## amorphous InGaZnO4, H atom (neighbours Zn at 1.58 Å (which has 4 O), Zn at 1.90 Å (4 O); nearest O at 2.32 and 2.70 Å) at an O vacancy holding one H (charge -1; as H on metal; the missing O was bonded to 1 In and 3 Zn; nearest metals In at 1.4 Å, Zn at 2.2 Å, Zn at 2.4 Å, Zn at 3.0 Å and In at 3.2 Å)
r2SCAN results
remark: such values missed their lab check, which had only other elements; a learned potential made the glass; metals trap two of the electrons, and in HSE06 such forms are almost never as stable as charge +1; includes a lasting rearrangement of the glass
²H QCC (C_Q): 0.076 MHz
asymmetry η_Q of the quadrupole coupling tensor: 0.13